compound & space group & case & theory & remark & result \\
\hline
Ge DB backed by three Ge atoms near the Ge(001)/GeO$_2$ interface & - & 1.5 Å into the Ge from interface 2, total charge 0, reaction: Ge• + NH3 → Ge-NH2 + H & HISS + transition-state theory with a kT/h prefactor & one path at one site in one model; the bonds that change differ from those named; the released atom ends up bonded, not free; not checked against measurements & log10 of the zero-point-corrected forward rate per second (at 125 °C) -1.4; log10 of the zero-point-corrected forward rate per second (at 400 °C) 4.7 \\
adsorbed HBr on clean IrO$_2$(110) & - & coverage 0.83 per nm², reacted: split into Br (on Ir) and H (on O), 1 Br-H bond opened & r2SCAN+rVV10 & the thin slab distorts & shortest bond from adsorbate Br to surface Ir 2.44 Å; shortest bond from adsorbate H to surface O 0.98 Å; shortest hydrogen bond (O-H···Br, from the surface's H to the acceptor) 2.39 Å \\
reaction Mo(CH2CHCH2)Cp(CO)2* → MoCp(CO)2* + CH2CHCH2* on Mo(321) precovered with 1.8 (Cp) per nm² & - & A = 1.67 nm² & optB88-vdW//rev-vdW-DF2 & the same calculation in rev-vdW-DF2 missed its lab check on clean surfaces' barriers; an adsorbate's ring lies on the surface, and has nearly left its metal; it may split as it lands; the barrier may be far too high, as the path may not begin at the reactant's lowest pose; DFT didn't follow the whole path & activation barrier from the adsorbed reactant 0.64 eV \\
complex between the products Ni(CH$_2$CHCH$_2$)Br and CH$_3$CHCH$_2$ of the gas-phase Ni(CH$_2$CHCH$_2$)$_2$ + HBr protolysis & - & 2S+1 = 1 & ωB97X-D3(BJ) & - & Ni-C distance (bond that the reaction breaks) 2.11 Å; Ni-C Mayer bond order (bond that the reaction breaks) 0.91; H-Br distance (bond that the reaction breaks) 3.69 Å; H-Br Mayer bond order (bond that the reaction breaks) 0.00; Ni-Br distance (bond that the reaction forms) 2.31 Å; Ni-Br Mayer bond order (bond that the reaction forms) 0.79 \\
Si$_{0.5}$Ge$_{0.5}$(100)-2×1 with one H per dimer atom, post-adsorption of 4.9 HCl/nm² & - & cell area 1.23 nm² & r2SCAN+rVV10 & a rebuilt layer, which a real surface needn't reach; one random arrangement of the alloy & mean Bader charge before the modification (lifted surface Si bonded to 3 Cl of the added atoms) 0.81 e \\
zinc-blende GaAs & F-43m & Ga on As's site next to N on As's site, charge +1, spin 1/2, about C1 symmetry, nucleus: Ga with 3 Ga at 2.46 to 2.56 Å, part of the defect and with the most spin & DD-PBE0 on HSE06 geometries & - & net spin on the atom (in its Voronoi cell) 0.227 electrons \\
amorphous indium zinc oxide with an atomic In:Zn ratio of 1:2 & - & O atom (bonded to 4 Zn; 3.28 Å from the defect) at an O vacancy holding one H (charge -1; as H on metal; the missing O was bonded to 5 Zn; nearest metals Zn at 1.8 Å, Zn at 1.9 Å, Zn at 2.1 Å, Zn at 2.2 Å and Zn at 2.3 Å) & DFT-r2SCAN & such values missed their lab check; a learned potential made the glass; it may ionize in a larger cell; metals trap two of the electrons, and in HSE06 such forms are almost never as stable as charge +1 & quadrupole coupling C_Q of ¹⁷O 2.76 MHz; field-gradient asymmetry η 0.66 \\
GaAl$_7$N$_8$ & Cm & Al-site Ir, ordered alloy, Wyckoff position 4b, coordinated by 4 N at an average distance of 1.89 Å & DD-RSH-CAM & - & zero phonon line (electron capture at charge +1) 3.38 eV; relaxation energy (electron capture at charge +1) 0.75 eV; mean phonon energy (electron capture at charge +1) 88 meV; lower bound on the Huang Rhys factor (electron capture at charge +1) 8.5; classical barrier to nonradiative capture (electron capture at charge +1) 2.30 eV; emission peak if radiative (electron capture at charge +1) 2.63 eV \\